{"compound": "Cu₄HfY₂Ge₄", "space_group": "Immm", "method": "r2SCAN meta-GGA", "mean energy for a set of vacant lattice sites [eV]": 1.01}
{"compound": "Al₂Fe₃Mn", "space_group": "Cmmm", "method": "r2SCAN meta-GGA", "mean energy for a set of vacant lattice sites [eV]": 1.77}
{"compound": "FeMn₃Ge₂", "space_group": "Ibam", "method": "r2SCAN meta-GGA", "mean energy for a set of vacant lattice sites [eV]": 1.21}
{"compound": "Al₂Fe₃", "space_group": "R3̄m", "method": "r2SCAN meta-GGA", "mean energy for a set of vacant lattice sites [eV]": 2.08}
{"compound": "Al₅Mn₂Ti", "space_group": "I4/mmm", "method": "r2SCAN meta-GGA", "mean energy for a set of vacant lattice sites [eV]": 1.59}
{"compound": "AlNi₂Si₃", "space_group": "P4̄m2", "method": "r2SCAN meta-GGA", "mean energy for a set of vacant lattice sites [eV]": 1.66}
{"compound": "Ni₃SrGe₂", "space_group": "P6₃/mmc", "method": "r2SCAN meta-GGA", "mean energy for a set of vacant lattice sites [eV]": 1.41}
{"compound": "Be₂CuRh", "space_group": "P4/mmm", "method": "r2SCAN meta-GGA", "mean energy for a set of vacant lattice sites [eV]": 1.13}
{"compound": "GaCo₄Ti₃", "space_group": "R3̄m", "method": "r2SCAN meta-GGA", "mean energy for a set of vacant lattice sites [eV]": 1.55}
{"compound": "CuCaGe₃", "space_group": "P2/m", "method": "r2SCAN meta-GGA", "mean energy for a set of vacant lattice sites [eV]": 0.86}
{"compound": "Ni₉MgLa₂", "space_group": "R3m", "method": "r2SCAN meta-GGA", "mean energy for a set of vacant lattice sites [eV]": 0.69}
{"compound": "CsCl-type zirconium cobalt", "method": "r2SCAN meta-GGA", "mean energy for a set of vacant lattice sites [eV]": 1.99}
{"compound": "ε-SnCu₃", "space_group": "Pmmn", "method": "r2SCAN meta-GGA", "mean energy for a set of vacant lattice sites [eV]": 0.45}
{"compound": "La4Ni2Ru", "space_group": "I-42d", "method": "r2SCAN+rVV10", "mean energy for a set of vacant lattice sites [eV]": 0.50}
{"compound": "Mg3CuAu4", "space_group": "P4/mmm", "method": "r2SCAN meta-GGA", "mean energy for a set of vacant lattice sites [eV]": 0.79}
{"compound": "FeBi2", "space_group": "I4/mcm", "method": "r2SCAN meta-GGA", "mean energy for a set of vacant lattice sites [eV]": 0.33}